| formula | symmetry | system | functional | result |
|---|---|---|---|---|
| Y2PdGe | Amm2 | spin-orbit: if heavy | r²SCAN | ρ(300 K) for 8 nm × 8 nm wire (r2SCAN, SOC-corrected where applicable) 32.9 μΩ·cm |
| UZrIr6 | P4/mmm | - | r²SCAN | net magnetic moment μ 0.00 μB/atom |